Calculated properties

Q: What does harmonic phonons in HSE06 (as a correction to r²SCAN's) give for Mg2CdZnS4 (No. 121)?
A: The mean phonon frequency by HSE06 is 220 cm⁻¹, the zero-point energy by HSE06 is 40.9 meV per atom, the lowest phonon among the waves that double the cell (negative if imaginary) by HSE06 is 55 cm⁻¹, the top of the phonon spectrum by HSE06 is 403 cm⁻¹ and the root-mean-square displacement of Zn along one axis at 0 K by HSE06 is 0.04841 Å.

Q: What does harmonic phonons in HSE06 (as a correction to r²SCAN's) give for calcite-type GaBO3 (No. 167)?
A: The mean phonon frequency by HSE06 is 565 cm⁻¹, the zero-point energy by HSE06 is 105.1 meV per atom, the lowest phonon among the waves that double the cell (negative if imaginary) by HSE06 is 143 cm⁻¹ and the highest phonon by HSE06 is 1439 cm⁻¹.

Q: What does harmonic phonons in HSE06 (as a correction to r²SCAN's, with PBEsol+U's Born charges) give for Na3CaFeO4 (No. 2)?
A: The mean phonon frequency by HSE06 is 284 cm⁻¹, the zero-point energy by HSE06 is 52.8 meV per atom, the lowest phonon among the waves that double the cell (negative if imaginary) by HSE06 is 50 cm⁻¹, the top of the phonon spectrum by HSE06 is 688 cm⁻¹ and the mean force constant of Fe by HSE06 is 345.6 N/m.

Q: What does harmonic phonons in HSE06 (with PBEsol+U's Born charges) give for Ca3V2O7 (No. 36)?
A: The mean phonon frequency by HSE06 is 345 cm⁻¹, the zero-point energy by HSE06 is 64.2 meV per atom, the lowest phonon among the waves that double the cell (negative if imaginary) by HSE06 is 65 cm⁻¹, the top of the phonon spectrum by HSE06 is 823 cm⁻¹, the root-mean-square displacement of O along one axis at 0 K by HSE06 is 0.0573 Å and the mean force constant of O by HSE06 is 191 N/m.